{"compound": "tetragonal TaRu3Si2", "space_group": "P4/mmm, tetragonal", "system": "(101) surface plane, 11.1 Å thick layer", "method": "PBEsol", "work function Φ [eV]": 4.36}
{"compound": "CaRuSn", "system": "(100) thin film, ≈9-Å-thick layer, indices in the ordered crystal's lattice basis", "method": "HSE06", "work function Φ [eV]": 3.54}
{"compound": "orthorhombic Ba6Mg2In", "space_group": "Fmmm, orthorhombic", "system": "(100) surface plane, 9.1 Å thick layer", "method": "PBEsol", "work function Φ [eV]": 2.55}
{"compound": "Ba6CaMg", "system": "(100) thin film, thickness ≈ 10 Å, indexed as {110} in the underlying tetragonal cell, Eu substituted for the outermost Ca", "method": "PBEsol", "work function Φ [eV]": 2.47}
{"compound": "Ni2SnSb", "system": "(010) thin film, ≈10-Å-thick layer, indices in the ordered crystal's lattice basis", "method": "HISS", "work function Φ [eV]": 4.67}
{"compound": "HfZrN2", "space_group": "P-6m2", "system": "(11-20) surface, 6.3 Å film", "method": "PBEsol", "work function Φ [eV]": 3.89}
{"compound": "cubic WCr", "space_group": "Pm-3m, cubic", "system": "(110) surface plane, 6.4 Å thick layer", "method": "PBEsol", "work function Φ [eV]": 4.91}
{"compound": "monoclinic Sn5Te6", "space_group": "C2/m, monoclinic", "system": "(110) surface plane, 12.4 Å thick layer", "method": "HSEsol", "work function Φ [eV]": 4.82}
{"compound": "Nb3Pd", "system": "(010) thin film, ~9 Å slab cut parallel to {110} of the cubic parent structure, with Cr occupying the outermost Nb sites", "method": "PBEsol", "remark": "doubtful", "work function Φ [eV]": 4.20}
{"compound": "FeCoSi", "system": "(010) thin film, ca. 7 Å thick, outermost cobalt exchanged for rhodium", "method": "HSE06", "remark": "doubtful", "work function Φ [eV]": 4.92}
{"compound": "YGa4", "space_group": "Imma", "system": "(100) surface, 4.4 Å film", "method": "HSE06", "work function Φ [eV]": 3.73}
{"compound": "FeAu4", "system": "(101) film, about 8 Å thick ({551} on the underlying cubic axes), with Cu for the outermost Au", "method": "r2SCAN", "work function Φ [eV]": 4.76}
{"compound": "TaNb11", "system": "(001) film, about 15 Å thick, with Ti for the outermost Nb", "method": "r2SCAN", "work function Φ [eV]": 3.31}
{"compound": "tetragonal PdNi4", "space_group": "I4/m, tetragonal", "system": "(110) surface plane, 8.0 Å thick layer", "method": "PBEsol", "work function Φ [eV]": 4.53}
{"compound": "tetragonal YTiNbIr2", "space_group": "I-4m2, tetragonal", "system": "(100) surface plane, 6.5 Å thick layer", "method": "rev-vdW-DF2", "work function Φ [eV]": 4.24}
{"compound": "cubic Ti6CSb2", "space_group": "Fm-3m, cubic", "system": "(111) surface plane, 4.8 Å thick layer", "method": "LDA", "work function Φ [eV]": 3.86}
{"compound": "cubic AgS2", "space_group": "Pa-3, cubic", "system": "(001) surface plane, 15.3 Å thick layer", "method": "LDA", "work function Φ [eV]": 5.41}
{"compound": "tetragonal TiNb2CN2", "space_group": "I4/mmm, tetragonal", "system": "(110) surface plane, 4.3 Å thick layer", "method": "rev-vdW-DF2", "remark": "doubtful", "work function Φ [eV]": 3.43}
{"compound": "Rh3Ga", "system": "(111) thin film, ca. 13 Å thick, outermost gallium exchanged for indium", "method": "r2SCAN", "work function Φ [eV]": 4.74}
{"compound": "monoclinic Sc4AsTe4", "space_group": "C2/m, monoclinic", "system": "(010) surface plane, 6.0 Å thick layer", "method": "r²SCAN+SOC", "work function Φ [eV]": 4.08}
{"compound": "hcp Ru", "system": "(10-11) surface plane, 4.1 Å thick layer", "method": "LDA", "work function Φ [eV]": 5.31, "experiment": "Ru (P63/mmc): work function 4.52 eV (mean of literature values, surface cleanliness less certain)"}
{"compound": "trigonal HfNi2As2", "space_group": "P-3m1, trigonal", "system": "(11-20) surface plane, 3.9 Å thick layer", "method": "r²SCAN+rVV10", "work function Φ [eV]": 4.79}
{"compound": "hexagonal Hf3PtCu2Zn3", "space_group": "P-62m, hexagonal", "system": "(10-10) surface plane, 5.9 Å thick layer", "method": "GAM", "work function Φ [eV]": 3.53}
{"compound": "hexagonal Ba2CuZn", "space_group": "P63/mmc, hexagonal", "system": "(10-10) surface plane, 7.7 Å thick layer", "method": "PBEsol", "remark": "doubtful: the k-mesh, or the interpolation on it, may be too coarse", "work function Φ [eV]": 2.66}
{"compound": "TiFeCuAl", "space_group": "F-43m", "system": "(110) surface, 16.6 Å film", "method": "HSE06", "work function Φ [eV]": 4.34}
{"compound": "rhombohedral BaAu2Sn", "space_group": "R-3m, rhombohedral", "system": "(10-10) surface plane, 8.2 Å thick layer", "method": "PBEsol", "work function Φ [eV]": 3.40}
{"compound": "Pt2Cu5Ge", "space_group": "Pbam", "system": "(100) surface, 13.1 Å film", "method": "HSEsol", "work function Φ [eV]": 4.67}
{"compound": "tetragonal IrPt8", "space_group": "I4/mmm, tetragonal", "system": "(110) surface plane, 5.9 Å thick layer", "method": "r2SCAN", "work function Φ [eV]": 5.69}
{"compound": "rhombohedral Hf2WTiC4", "space_group": "R3m, rhombohedral", "system": "(11-20) surface plane, 4.7 Å thick layer", "method": "HSE06", "work function Φ [eV]": 3.95}
{"compound": "Y6BSe3S2", "space_group": "C2/m", "system": "(010) surface, 11.7 Å film", "method": "r2SCAN", "work function Φ [eV]": 2.47}
{"compound": "tetragonal Fe2Al", "space_group": "I4/mmm, tetragonal", "system": "(101) surface plane, 13.6 Å thick layer", "method": "r2SCAN", "work function Φ [eV]": 3.84}
{"compound": "rhombohedral CoNi3", "space_group": "R-3m, rhombohedral", "system": "(11-20) surface plane, 7.3 Å thick layer", "method": "HSE06", "remark": "doubtful", "work function Φ [eV]": 4.13}